First-principles data

* Sc2Ru3Al (100) surface (space group Cmmm), d_slab = 6.5 Å: HSE06 (remark: doubtful: it includes the strain energy of another functional's geometry) surface energy per unit area 2.17 J/m^2